Simulation summary

Within DFT (r2SCAN), P substituting for Se (site 2 of 2) in Pb7S4Se3 [C2/m] (1 in 9) is found to have a lattice parameter along the a axis of 7.403 Å, a b lattice parameter of 4.249 Å, a c-axis length of 24.66 Å, a ⟨d⟩ from the doped site to its 6 NNs of 2.909 Å and a relative change in mean atomic volume of -0.937 %.
Within DFT (r2SCAN), Se substituting for N (site 2 of 8) in HfW3Mo4N8 [Pm] (1 in 16) is found to have a lattice parameter along the a axis of 5.080 Å, a b lattice parameter of 2.954 Å, a c-axis length of 11.46 Å, a ⟨d⟩ from the doped site to its 6 NNs of 2.444 Å and a relative change in mean atomic volume of 4.453 %.
phi-AgIn2 [I4/mcm] was studied in DFT (r2SCAN) (remark: doubtful: the k-mesh, or the interpolation on it, may be too coarse), where its lattice parameter along the a axis equals 6.923 Å and its c-axis length equals 5.609 Å. Experiment gives it a = 6.883, c = 5.615 Å (CuAl2 type).
rhombohedral In₂BiTe [R3̄m] was studied in DFT (r2SCAN), where its lattice parameter along the a axis equals 4.379 Å and its c-axis length equals 21.97 Å.
Within DFT (PBEsol), Na2HgSe2 [I4/mmm] is found to have a lattice parameter along the a axis of 4.226 Å and a c-axis length of 16.30 Å.
W3Mo [C2/m] was studied in DFT (r2SCAN), where its lattice parameter along the a axis equals 10.48 Å, its b lattice parameter equals 8.956 Å and its c-axis length equals 2.742 Å.
HfZr3P4 [Pm-3m] was studied in DFT (r2SCAN), where its lattice parameter along the a axis equals 5.274 Å.
Mn_Fe (site 2 of 2) in rhombohedral CaFe₂BiO₆ [R3] (x_Mn = 25%) was studied in DFT (r2SCAN), where its lattice parameter along the a axis equals 5.443 Å, its c-axis length equals 13.37 Å, its ⟨d⟩ from the doped site to its 6 NNs equals 1.922 Å and its relative change in mean atomic volume equals -0.556 %.
Ga_Pb in cubic K₂Pb₂O₃ [I2₁3] (1 in every 8 substituted) was studied in DFT (r2SCAN), where its lattice parameter along the a axis equals 8.415 Å, its ⟨d⟩ from the doped site to its 3 NNs equals 1.865 Å and its relative change in mean atomic volume equals -1.238 %.
Within DFT (r2SCAN), Ga4AlAs3Sb2 [Cm] is found to have a lattice parameter along the a axis of 7.165 Å, a b lattice parameter of 4.157 Å, a c-axis length of 17.07 Å, a ρ of 5.106 g cm⁻³, a mean nearest-neighbour distance of 2.502 Å and a mean bond length at the Ga site for 4-fold coordination of 2.550 Å.
Within DFT (r2SCAN), N_O in rhombohedral CoB₂SnO₆ [R3̄] (1 in every 18 substituted) is found to have a lattice parameter along the a axis of 4.722 Å, a c-axis length of 14.88 Å, a mean shortest interatomic distance from the doping site of 1.445 Å and a relative change in mean atomic volume of -0.134 %.
Ag_Cd in wurtzite-stannite Cu₂CdGeS₄ [Pmn2₁] (1 in every 4 substituted) was studied in DFT (r2SCAN), where its lattice parameter along the a axis equals 7.678 Å, its b lattice parameter equals 6.518 Å, its c-axis length equals 6.295 Å, its ⟨d⟩ from the doped site to its 4 NNs equals 2.531 Å and its relative change in mean atomic volume equals -0.505 %.
H substituting for O (next to 2 Mo and 2 Ni) in Ni2Mo3O8 [P63mc] (1 in 16) was studied in DFT (r2SCAN) (remark: doubtful: the cells may differ in a second way, such as a distortion that only some of them made, so their differences needn't come from the stated change), where its lattice parameter along the a axis equals 5.718 Å, its c-axis length equals 10.03 Å, its ⟨d⟩ from the doped site to its 4 NNs equals 1.964 Å and its relative change in mean atomic volume equals 1.391 %.
Within DFT (r2SCAN), trigonal Hf₂NbVN₄ [P3m1] is found to have a lattice parameter along the a axis of 3.015 Å and a c-axis length of 10.77 Å.
Within DFT (PBEsol), Gd substituting for V in zircon-type LuVO4 [I41/amd] (1 in 6) is found to have a lattice parameter along the a axis of 7.010 Å, a c-axis length of 6.287 Å, a ⟨d⟩ from the doped site to its 4 NNs of 2.091 Å and a relative change in mean atomic volume of 1.835 %.
Within DFT (r2SCAN), W_Mo in tetragonal Ti₆MoFe [I4/mmm] (1 in every 4 substituted) is found to have a lattice parameter along the a axis of 4.363 Å, a c-axis length of 13.28 Å, a ⟨d⟩ from the doped site to its 8 NNs of 2.632 Å and a relative change in mean atomic volume of 0.142 %.
Within hybrid DFT (HSE06), Zr substituting for Lu (site 2 of 3) in YLuO3 [Cm] (1 in 6) is found to have a lattice parameter along the a axis of 13.78 Å, a b lattice parameter of 3.444 Å, a c-axis length of 8.473 Å, a ⟨d⟩ from the doped site to its 6 NNs of 2.265 Å and a relative change in mean atomic volume of -0.576 %.
Within HSE06+D3, rhombohedral PbZnTe₂ [R3m] is found to have a lattice parameter along the a axis of 4.346 Å, a c-axis length of 25.82 Å, a ρ of 6.225 g cm⁻³, a mean nearest-neighbour distance of 2.771 Å and an average layer-to-layer distance of 8.606 Å.
Within hybrid DFT (HSE06), tetragonal RbAuC₂ [P4/mmm] is found to have a lattice parameter along the a axis of 4.558 Å, a c-axis length of 5.205 Å, a ρ of 4.705 g cm⁻³, a mean nearest-neighbour distance of 1.934 Å and a shortest nearest-neighbor distance of 1.235 Å.
In_Si (site 7 of 10) in rhombohedral SnGe₃Si₁₀ [R3m] (1 in every 30 substituted) was studied in DFT (r2SCAN), where its lattice parameter along the a axis equals 3.941 Å, its c-axis length equals 68.24 Å, its ⟨d⟩ from the doped site to its 4 NNs equals 2.555 Å and its relative change in mean atomic volume equals 1.364 %.
Within DFT (r2SCAN), Se_S in cubic Ag₄TeO₄S [P2₁3] (1 in every 4 substituted) is found to have a lattice parameter along the a axis of 8.778 Å, a ⟨d⟩ from the doped site to its 4 NNs of 1.655 Å and a relative change in mean atomic volume of 1.310 %.
As substituting for Te (next to 3 Cd and 1 Hg) in Cd5HgSe4Te2 [Cm] (1 in 6) was studied in DFT (r2SCAN), where its lattice parameter along the a axis equals 16.46 Å, its b lattice parameter equals 4.379 Å, its c-axis length equals 10.57 Å, its ⟨d⟩ from the doped site to its 4 NNs equals 2.583 Å and its relative change in mean atomic volume equals -1.440 %.
Within hybrid DFT (HSE06), Mn substituting for Cd (site 3 of 4) in Cd4Hg3Te7 [R3m] (1 in 12) is found to have a lattice parameter along the a axis of 8.031 Å, a b lattice parameter of 4.637 Å, a c-axis length of 26.60 Å, a ⟨d⟩ from the doped site to its 4 NNs of 2.774 Å and a relative change in mean atomic volume of -0.397 %.
Cu_Co in trigonal Ru₅Co [P3̄m1] (x_Cu = 12.5%) was studied in DFT (PBEsol), where its lattice parameter along the a axis equals 2.674 Å, its c-axis length equals 25.03 Å, its ⟨d⟩ from the doped site to its 12 NNs equals 2.619 Å and its relative change in mean atomic volume equals 0.238 %.
alpha-PbO2-type GeO₂ [Pbcn] was studied in DFT (r2SCAN), where its lattice parameter along the a axis equals 4.310 Å, its b lattice parameter equals 5.326 Å and its c-axis length equals 4.771 Å.
Sn substituting for Al in Nb6PtAl [Pm-3] (1 in 4) was studied in DFT (r2SCAN), where its lattice parameter along the a axis equals 5.191 Å, its ⟨d⟩ from the doped site to its 12 NNs equals 2.983 Å and its relative change in mean atomic volume equals 0.889 %.
Within DFT (r2SCAN), P_C (site 2 of 8) in rhombohedral Ta₅Ti₃C₈ [R3m] (x_P = 4.17%) is found to have a lattice parameter along the a axis of 3.146 Å, a c-axis length of 61.46 Å, a ⟨d⟩ from the doped site to its 6 NNs of 2.392 Å and a relative change in mean atomic volume of 1.891 %.
Ir substituting for Co (site 2 of 3) in Co5Cu2Al7 [P4/mmm] (20% Ir) was studied in DFT (PBEsol), where its lattice parameter along the a axis equals 2.862 Å, its c-axis length equals 20.58 Å, its ⟨d⟩ from the doped site to its 8 NNs equals 2.566 Å and its relative change in mean atomic volume equals 2.961 %.
Te_Se (next to 6 Sn) in trigonal Pb₂Sn₄S₃Se₃ [P3̄m1] (1 in every 9 substituted) was studied in DFT (r2SCAN), where its lattice parameter along the a axis equals 4.229 Å, its c-axis length equals 20.72 Å, its ⟨d⟩ from the doped site to its 6 NNs equals 3.106 Å and its relative change in mean atomic volume equals 1.037 %.
Within DFT (r2SCAN), NaCl-type MnN (remark: not the ground state) is found to have a lattice parameter along the a axis of 4.195 Å.
Within DFT (r2SCAN), cubic ZrFeZn₄ [F4̄3m] is found to have a lattice parameter along the a axis of 6.981 Å.
Within hybrid DFT (HSE06), monoclinic SnHfSi₂O₇ [C2] is found to have a lattice parameter along the a axis of 7.015 Å, a b lattice parameter of 8.720 Å, a c-axis length of 4.663 Å and a cell angle beta (conventional cell) of 100.7 deg.